Simulation summary

DFT (LDA) gives Sr2NbTiO6 (space group P4/mmm) a mean density of states in a window of roughly ±0.2 eV centred on E_F of 0.199 states/eV per atom.
DFT-PBEsol predicts that AuCu3-type YIn3 (space group Pm-3m) has a mean density of states in a window of roughly ±0.2 eV centred on E_F of 0.477 states/eV per atom.
DFT-PBEsol predicts that LaMnCo (space group Imma) (+3% biaxial strain in the (001) plane) has a mean density of states in a window of roughly ±0.2 eV centred on E_F of 0.949 states/eV per atom, a spin polarization near the Fermi level of -15.49 % and a largest local spin magnetic moment μ_spin of 2.807 μB.
TPSS predicts that TaNbC2 (space group P4/mmm) has a mean density of states in a window of roughly ±0.2 eV centred on E_F of 0.333 states/eV per atom and a mean carrier speed at the Fermi energy of 8.668 10⁵ m/s.
r2SCAN+rVV10 predicts that Sn2GeSi (space group P3m1) has a mean density of states in a window of roughly ±0.2 eV centred on E_F of 0.121 states/eV per atom.
DFT (LDA) gives ZrSnSe4 (space group P2/m) (-1.5% biaxial strain in the (100) plane) (remark: doubtful: the k-mesh, or the interpolation on it, may be too coarse) a mean density of states in a window of roughly ±0.2 eV centred on E_F of 0.265 states/eV per atom.
DFT-PBE gives LaNi2P2 (space group I4/mmm) (+2.4% shear strain between [110] and [001]) a mean density of states in a window of roughly ±0.2 eV centred on E_F of 0.390 states/eV per atom, a strain-induced change in total energy of 2.762 meV/atom and a shear stress τ of 2.371 GPa.
DFT-r2SCAN predicts that Bi3AsSe2S (space group Cm) (at 8 GPa) has a mean density of states in a window of roughly ±0.2 eV centred on E_F of 0.456 states/eV per atom.